Task: estimate the r2SCAN result for Zn<sub>2</sub>Cu<sub>6</sub>Pt in C2/m, no. 12.
Answer: color coordinate L* 85, colour parameter a* 4, CIE 1976 b* coordinate 10 and CIE 1976 a,b chroma 11

Q: What does r2SCAN give for RhY<sub>4</sub>Se<sub>2</sub>S in P2/m, no. 10?
A: The color coordinate L* is 63, the colour parameter a* is -8, the CIE 1976 b* coordinate is -4 and the CIE 1976 a,b chroma is 9.

Task: estimate the r2SCAN result for La2ScPt7P3 in I-4m2.
Answer: color coordinate L* 77, colour parameter a* -2, CIE 1976 b* coordinate 7 and CIE 1976 a,b chroma 7

Task: estimate the r2SCAN result for Rh<sub>2</sub>TiMg in Fm-3m, no. 225.
Answer: color coordinate L* 74, colour parameter a* -4, CIE 1976 b* coordinate -6 and CIE 1976 a,b chroma 7